Simulation summary

[DFT (r2SCAN)] Ni5Pd4Fe2Mn in P4/mmm: density of states within about 0.4 eV of the Fermi energy = 0.604 states/eV per atom, spin polarization near the Fermi level = -50.35 %, largest on-site spin moment = 3.664 μ_B
[HISS] LaYBi in P4/nmm: density of states within about 0.4 eV of the Fermi energy = 0.632 states/eV per atom
[BLYP] SnGa3Rh4Sr2 in P-4m2, neutral point defect Sn_Ga (5-fold site), simulation box of 30 atoms: density of states within about 0.4 eV of the Fermi energy = 0.458 states/eV per atom
[r²SCAN+SOC] AlPtLi2 in F-43m, neutral point defect Li_Al, simulation box of 64 atoms (remark: doubtful): density of states within about 0.4 eV of the Fermi energy = 0.319 states/eV per atom
[DFT-PBEsol] Co2IrRu2 in Cm: density of states within about 0.4 eV of the Fermi energy = 1.320 states/eV per atom, spin polarization near the Fermi level = -7.09 %, largest on-site spin moment = 1.217 μ_B
[hybrid DFT (HSE06)] Sr8AsP5 in I-4, point defect Ca_Sr (site 1 of 2), x_Ca = 12.5%: density of states within about 0.4 eV of the Fermi energy = 0.705 states/eV per atom
[DFT (r2SCAN)] GaB4P4Sb in Imm2, neutral point defect V_B (site 2 of 4), simulation box of 50 atoms: density of states within about 0.4 eV of the Fermi energy = 0.072 states/eV per atom
[GAM] Zn4Pt5Zr in P4/mmm: density of states within about 0.4 eV of the Fermi energy = 0.358 states/eV per atom
[r²SCAN-L] W3NbS6Se2 in P3m1: density of states within about 0.4 eV of the Fermi energy = 0.211 states/eV per atom
[hybrid DFT (HSE06)] Ir2Sc3Mg in P4/mmm: density of states within about 0.4 eV of the Fermi energy = 0.315 states/eV per atom
[DFT (r2SCAN)] W2TiSi2C5 in R3m, Ge substituting for C (site 3 of 5), 1 in 20: density of states within about 0.4 eV of the Fermi energy = 0.367 states/eV per atom
[hybrid DFT (HSE06)] Sr2Pd3 in C2/c, Ca substituting for Sr, 1 in 12: density of states within about 0.4 eV of the Fermi energy = 0.217 states/eV per atom
[DFT-PBEsol] Fe3Co3NiPt in C2/m: density of states within about 0.4 eV of the Fermi energy = 1.064 states/eV per atom, spin polarization near the Fermi level = -34.65 %, GH = 105.5 GPa, Hill Young's modulus EH = 272.7 GPa, max. Γ phonon freq. (computed cell) = 313.6 cm⁻¹, largest on-site spin moment = 2.666 μ_B
[r²SCAN+SOC] MAX-phase InZr2N, point defect W_Zr, site fraction 1/16: density of states within about 0.4 eV of the Fermi energy = 0.402 states/eV per atom
[OFR2] alpha-Bi (remark: doubtful): density of states within about 0.4 eV of the Fermi energy = 0.168 states/eV per atom
[DFT (r2SCAN)] WTa8 in I4/mmm, neutral point defect V_Ta (8-fold site), simulation box of 27 atoms: density of states within about 0.4 eV of the Fermi energy = 1.136 states/eV per atom
[DFT (r2SCAN)] B11 TiAu in P4/nmm: density of states within about 0.4 eV of the Fermi energy = 0.533 states/eV per atom
[N12] Rh3V in Pm-3m, point defect Ti_V, site fraction 1/8: density of states within about 0.4 eV of the Fermi energy = 0.807 states/eV per atom
[LDA (VWN)] Al3Ag2Cu2 in P1: density of states within about 0.4 eV of the Fermi energy = 0.304 states/eV per atom
[r²SCAN+SOC] NbPt3 in Pmmn, Pd substituting for Pt (site 2 of 2), 1 in 24: density of states within about 0.4 eV of the Fermi energy = 0.558 states/eV per atom
[DFT (r2SCAN)] MoW3 in C2/m, neutral point defect V_W (site 3 of 3), simulation box of 32 atoms: density of states within about 0.4 eV of the Fermi energy = 0.481 states/eV per atom
[hybrid DFT (HSE06)] AlIrV6 in Pm-3, point defect Ag_Ir, site fraction 1/4: density of states within about 0.4 eV of the Fermi energy = 0.701 states/eV per atom
[PBEsol+SOC] Ti6Ir7Al16 in Fm-3m: density of states within about 0.4 eV of the Fermi energy = 0.555 states/eV per atom
[v2-sregTM] CaPtSb in Pnma, Bi substituting for Sb, 1 in 8: density of states within about 0.4 eV of the Fermi energy = 0.387 states/eV per atom
[HISS] Mg4IrPtSn2 in P-6m2, Mn substituting for Ir, 1 in 4: density of states within about 0.4 eV of the Fermi energy = 0.221 states/eV per atom, spin polarization near the Fermi level = -21.16 %, largest on-site spin moment = 4.279 μ_B
[v2-sregTM] TiZr3Sb2As2 in P3m1, neutral point defect Ti_Sb (next to 3 Ti and 3 Zr), simulation box of 32 atoms: density of states within about 0.4 eV of the Fermi energy = 0.613 states/eV per atom
[DFT (r2SCAN)] AlTi4C3 in P63/mmc, point defect Ni_Al, x_Ni = 16.7%: density of states within about 0.4 eV of the Fermi energy = 0.328 states/eV per atom
[optB88-vdW] InNiRh2B in P4/mmm, neutral point defect In_Rh, simulation box of 30 atoms: density of states within about 0.4 eV of the Fermi energy = 0.438 states/eV per atom
[HISS] Yb2SnGe2 in P4/mbm, neutral Ge-on-Sn antisite, 30-atom cell (remark: doubtful): density of states within about 0.4 eV of the Fermi energy = 0.319 states/eV per atom
[BEEF-vdW] BiAu2In in Pmma: density of states within about 0.4 eV of the Fermi energy = 0.430 states/eV per atom
[DFT (r2SCAN)] Rh2NiZn3 in P-3m1, Al substituting for Zn (next to 1 Ni, 7 Rh and 6 Zn), 1 in 18: density of states within about 0.4 eV of the Fermi energy = 0.388 states/eV per atom
[hybrid DFT (HSE06)] GaAuZr6 in Pm-3, neutral point defect He_i, simulation box of 32 atoms: density of states within about 0.4 eV of the Fermi energy = 0.633 states/eV per atom